First-principles data

| crystal | case | theory | remark | energy relative to 0.75 rock-salt MgO + 0.25 wurtzite ZnO [meV per formula unit] |
|---|---|---|---|---|
| (001)-oriented rock-salt MgO/ZnO superlattice | 3 and 1 cation planes in turn, stress-free | HSE06 on r2SCAN+rVV10 geometries | not checked against measurements | 64.0 |